Calculations on Sb substituting for one Ni atom at a depth of 0.7 Å in Si-terminated NiSi2(111) (structural relaxation displaces antimony from the site) with BEEF-vdW on rescaled rev-vdW-DF2 geometries (remark: the same calculation in rev-vdW-DF2 missed its lab check on pure metals; reference state: metastable, as a structure with a displaced host atom lies lower) yield a seg. energy (ref. like site at depth 3.8 Å, negative favors this site) of -4.00 eV.

With HSE06 ΔSCF on r2SCAN geometries, we obtain for a Ga atom (neighbours O at 1.88, 1.91, 1.92 and 1.99 Å; H at 1.72 Å; nearest metal In at 3.05 Å; 1.72 Å from the defect) at an O vacancy holding two H (charge 0; as two H on metals; the missing O was bonded to 2 In, 1 Ga and 1 Zn; nearest metals Ga at 2.0 Å, In at 2.4 Å, Zn at 2.4 Å, In at 2.5 Å and In at 3.2 Å) in amorphous InGaZnO_x (In/Ga/Zn molar ratio 4/1/1) (remark: not checked against measurements; a learned potential made the glass) a Ga 2p core-level binding energy shift relative to the Ga average in the defect-free film of -0.14 eV.

Calculations on CHCHC(CC)CHCHCC adsorbed on Ru(0001) with rev-vdW-DF2 yield a net Bader charge of the adsorbate of -1.87 e, a ΔΦ upon adsorption (1 adsorbate per 1.02 nm²) of -0.68 eV and a highest harmonic wavenumber of the adsorbate of 3027 1/cm.

Calculations on wurtzite AlN with Dy on 16.7% of the cation sites (stress-free, one quasi-random Al40Dy8N48 cell, uniform polarization reversal through the layered hexagonal structure) with r2SCAN meta-GGA (remark: the same calculation in r2SCAN+rVV10 missed its lab check; real films switch at far lower fields) yield an intrinsic Ec from the steepest slope of the path (forward) of 29.7 MV/cm and an intrinsic coercive field for backward switching, from the steepest slope of the energy path of 29.0 MV/cm.